{"formula": "LiTcO4·3H2O", "sg": "P6_3mc", "xc": "r²SCAN with spin–orbit coupling", "valence-band spin splitting [meV]": 0.00, "conduction-band spin splitting [meV]": 0.00}
{"formula": "Ca3Pd3Al", "sg": "Cmcm", "xc": "r2SCAN", "ΔH_f [eV per atom]": -0.7}
{"formula": "Zr3Pd4Ge2Si2", "sg": "Immm", "xc": "r2SCAN", "magnitude of the Ge quadrupole coupling constant [MHz]": 41.8, "highest Ge NQR frequency [MHz]": 6.96, "Si-site V_zz [×10²¹ V/m²]": -1.72, "quadrupole asymmetry parameter for silicon": 0.28}
{"formula": "C12H13N3O4", "sg": "Cc", "xc": "r²SCAN with spin–orbit coupling", "valence-band spin splitting [meV]": 0.00, "conduction-band spin splitting [meV]": 0.00}
{"formula": "C2H3O7PU", "sg": "P2_1/c", "xc": "r²SCAN+rVV10", "shortest H–O bond length [Å]": 1.01, "shortest H–C bond length [Å]": 1.09, "shortest C–O bond length [Å]": 1.23, "shortest P–O bond length [Å]": 1.51, "shortest U–O bond length [Å]": 1.77}
{"formula": "LaInGe2", "sg": "P4/mmm", "xc": "r2SCAN", "average Bader volume per La atom [Å^3]": 21.6, "average Bader volume per In atom [Å^3]": 23.5, "average Bader volume per Ge atom [Å^3]": 24.6}
{"formula": "SrHClF2", "sg": "P2_1/m", "xc": "r2SCAN", "m_e* (6° from a*) [mₑ]": 0.51, "effective mass of electrons in the plane perpendicular to that direction [mₑ]": 0.48}
{"formula": "CaMg5Sb4", "sg": "P-3m1", "xc": "r²SCAN+rVV10 shifted to the HSE06 gap", "calculated energy difference ΔE (absorption onset minus band gap) [eV]": 1.24, "photon energy at which the direct absorption coefficient reaches 10 μm⁻¹ [eV]": 2.45, "optical absorption coefficient for vertical transitions at a wavelength of 589 nm [per μm]": 2.5, "ideal solar cell efficiency η (thickness L = 0.5 μm, direct absorption) [%]": 6.4}
{"formula": "Sc4InSiC2", "sg": "P-6m2", "xc": "r2SCAN", "energy width ΔE of the hyperbolic window [eV]": 0.52, "average interband ε₂ between 800 and 2500 nm": 15}
{"formula": "Ag3Zn2Al2", "sg": "P-1", "xc": "r2SCAN", "real part of the dielectric function at 633 nm": -21, "ε_2 at 633 nm": 24}
{"formula": "HfMnGa2", "sg": "P4/mmm", "xc": "r2SCAN", "unsigned on-site spin magnetic moment (Mn, w/ SOC) [μ_B]": 3.69}
{"formula": "Cs2Re2S5", "sg": "R-3c", "xc": "HSE06", "calculated smallest direct gap [eV]": 1.79, "calculated SOC-corrected band gap [eV]": 1.68, "calculated lowest direct bandgap including spin-orbit interaction [eV]": 1.68}